Crystal & Symmetry & Theory & Remark & Result \\
\hline
MnFeP$_{2}$O$_{6}$ & Cm, #8 & GGA-PBE & doubtful & density of electronic states g(E) within roughly 0.2 eV on either side of the Fermi level 0.133 states/eV per atom; spin polarization near E$_{F}$ -45.75 %; largest atomic spin magnetic moment 3.981 μ_B \\
ZrTaSi$_{2}$ & Pmmm, #47 & r²SCAN & - & density of electronic states g(E) within roughly 0.2 eV on either side of the Fermi level 0.459 states/eV per atom; average v$_{F}$ 6.244 10⁵ m/s \\